{"formula": "reactant complex of the gas-phase oxidative addition Rh(Me-amd)(CO)2 + Cl2 → Rh(Me-amd)Cl2(CO)2", "case": "singlet; Me-amd: N,N'-dimethylacetamidinate", "xc": "r2SCAN-D4//ωB97X-D3(BJ)", "remark": "not checked against measurements", "relative enthalpy ΔH at 298 K (isolated reactants taken as zero) [kJ/mol]": -58.9}
{"formula": "amorphous In-Ga-Zn-O (In:Ga:Zn = 1:1:2)", "case": "Zn atom (neighbours O at 2.03, 2.03, 2.05 and 2.15 Å; H at 1.76 Å; nearest metal Zn at 2.75 Å; 1.76 Å from the defect) at interstitial H (charge -1; as H on metal; nearest metals Zn at 1.8 Å, Zn at 1.8 Å, Zn at 2.5 Å, Zn at 2.7 Å and In at 3.0 Å)", "xc": "LAK ΔSCF on r2SCAN geometries", "remark": "not checked against measurements; a learned potential made the glass; usually not the lowest form at this charge; without the cell's charged background, about 0.2 eV higher per unit of positive charge", "ΔEB(Zn 2p) with respect to the pristine-film Zn average [eV]": -0.28}
{"formula": "monoclinic ZrO₂", "sg": "P2₁/c", "case": "pair made of a Hf-on-Zr substitution and a Ti-on-Zr substitution, charge -2, spin 1, about C1 symmetry, nucleus: Zr with 7 O at 1.98 to 2.32 Å, 3.93 Å from the atom with the most spin", "xc": "HSE", "integrated spin magnetization in the atom's Voronoi volume [electrons]": 0.018, "spin-up minus spin-down s occupation in the atom's PAW sphere [electrons]": 0.002, "d-orbital spin population in the atom's PAW sphere [electrons]": 0.014}
{"formula": "clean Al(111) surface", "case": "surface Al atom (bonded to 9 Al, and to Al of the adsorbate; level with the adsorbate-free surface's top heavy atom; one of 2 alike) beside the adsorbed product of the step AlMe2(OiPr) → AlMe(OiPr)* + Me*, at a coverage of 0.91/nm²", "xc": "PBEsol ΔSCF on r2SCAN+rVV10 geometries", "remark": "its lab check passed, but had no case like this; the product may have lower forms", "binding energy of the Al 2p3/2 photoemission line (zero at the Fermi level, calibrated using one measured line) [eV]": 72.47, "ΔBE(Al 2p3/2) vs. the substrate peak [eV]": -0.17}
{"formula": "wurtzite GaN", "case": "K-on-Ga substitution, charge -1, spin 1/2, about Cs symmetry, nucleus: Ga with 4 N at 1.94 to 1.98 Å, 4.95 Å from the atom with the most spin", "xc": "PBEsol on HSE06 geometries", "⁶⁹Ga nuclear quadrupole coupling eQV_zz/h [MHz]": 3.91, "integrated spin magnetization in the atom's Voronoi volume [electrons]": 0.000}
{"formula": "atomic N adsorbed on Al/Co-terminated CoAl(110) precovered with 14.3 Al per nm²", "case": "surface cell area 0.91 nm²", "xc": "rev-vdW-DF2", "remark": "the surface itself rearranges", "nearest-neighbour N_ads–Al_surf distance [Å]": 1.84}
{"formula": "amorphous ZrO₂ with one added Mo atom", "case": "most stable site in each amorphous cell, cell-averaged", "xc": "HSE06 on r2SCAN geometries", "remark": "not checked against measurements; a learned potential made the glass; an electronic state is unsure; charge or spin leaves the guest in some cells", "transition level (2+/0) above Ev [eV]": 4.02}
{"formula": "amorphous Ga-Zn oxide (Ga:Zn = 5:1)", "case": "Ga atom (bonded to 4 O; 2.50 Å from the defect) at an O vacancy holding two H (charge 0; as two H on metals; the missing O was bonded to 3 Ga; nearest metals Ga at 1.7 Å, Ga at 1.9 Å, Ga at 2.0 Å, Ga at 3.2 Å and Zn at 3.2 Å)", "xc": "r²SCAN", "remark": "not checked against measurements; a learned potential made the glass; includes a lasting rearrangement of the glass; with the core hole its sign may differ", "initial-state Ga 1s core-level shift (CLS) from the mean Ga binding energy in the defect-free film [eV]": -0.07, "initial-state Ga 1s core-level shift (CLS) from the same atom's binding energy in the pristine structure [eV]": -0.30}
{"formula": "[ScCl₂(OH)(H₂O)₃](aq)", "case": "singlet state, distorted octahedral geometry", "xc": "ωB97M-V/SMD//B3LYP-D4 with no outer waters", "smallest Wiberg bond order among the Sc–Cl bonds": 0.70, "maximum Sc–Cl Wiberg bond index": 0.72, "Wiberg bond index (WBI) between Sc and the hydroxo ligand": 0.84, "lowest Wiberg index between scandium and an aqua ligand": 0.27, "Sc–H₂O Wiberg bond order (highest value)": 0.29}
{"formula": "monoclinic HfO₂, space group P21/c, doped with barium (6.25% of cation sites) and containing 3.12% compensating oxygen vacancies", "case": "polar-phase (111) in-plane lattice, ε∥ = 0%, this phase in its lowest-energy epitaxial orientation, single quasirandom Hf₃₀Ba₂O₆₂ supercell", "xc": "r2SCAN+rVV10", "remark": "not checked against measurements; the monoclinic phase is strongly distorted", "total energy difference with respect to the Pca2_1 ferroelectric film [meV per formula unit]": 25.2}
{"formula": "non-crystalline Si₄O₅N₂", "case": "reaction Si-N + HBr → Si-Br + H-N of one molecule with one Si-N bond, encounter complex before reaction, one 1.73 Å bond chosen as representative, attacked Si (2 O, 2 N), leaving N (3 Si, at 107° and 129° to the bond)", "xc": "r2SCAN+rVV10", "remark": "a learned potential made the glass", "q_Bader(attacked Si) [e]": 3.18, "Bader charge q(N) of the leaving atom [e]": -2.31, "partial charge (Bader) on the molecule's Br [e]": -0.20, "q_Bader(transferred H) [e]": 0.22}
{"formula": "amorphous indium gallium oxide with an atomic In:Ga ratio of 2:1", "case": "O atom (bonded to 3 In and 1 Ga; 3.09 Å from the defect) at an O vacancy (charge 0; the missing O was bonded to 2 In and 1 Ga; nearest metals In at 1.6 Å, Ga at 1.7 Å, In at 2.6 Å, In at 3.3 Å and In at 3.6 Å)", "xc": "HSE06 on r2SCAN geometries", "remark": "such values missed their lab check; a learned potential made the glass; the sign means little, as η is near 1", "¹⁷O QCC (C_Q) [MHz]": 2.25}